Q: What does hybrid DFT (HSE06) give for SrAuCuGe2 (I-4m2) (+0.75% biaxial strain in the (001) plane)?
A: The lowest ω$_{opt}$(Γ) (< 0 if imaginary) is 37.63 cm⁻¹.

Task: estimate the DFT-PBEsol result for CsAu$_2$Cl$_2$I (P2$_1$/m, No. 11).
Answer: lowest ω$_{opt}$(Γ) (< 0 if imaginary) -54.47 cm⁻¹

Task: estimate the SCAN+rVV10 result for K2BaSrSb2 (P-4m2).
Answer: average electron effective mass 0.23 m0

Task: estimate the r2SCAN+rVV10 result for AlVO4 (C2/m) (remark: doubtful).
Answer: average electron effective mass 2.95 m0